{"compound": "orthorhombic BeHgZnS3", "space_group": "Imm2, no. 44", "system": "(100) plane strained biaxially by -1.5%", "method": "DFT (r2SCAN)", "remark": "without LO-TO splitting", "highest zone-center phonon frequency [cm⁻¹]": 546}
{"compound": "η-AuSn4", "space_group": "Ccce, no. 68", "system": "(001) plane strained biaxially by -0.8%", "method": "DFT (r2SCAN)", "remark": "without LO-TO splitting", "highest zone-center phonon frequency [cm⁻¹]": 139}
{"compound": "hexagonal CaCuAs", "space_group": "P63/mmc, no. 194", "method": "DFT (r2SCAN)", "remark": "without LO-TO splitting", "highest zone-center phonon frequency [cm⁻¹]": 250}
{"compound": "Ni2CuIn4", "space_group": "I4/mmm", "method": "SevenNet-l3i5 (machine-learned potential)", "remark": "without LO-TO splitting", "highest zone-center phonon frequency [cm⁻¹]": 183}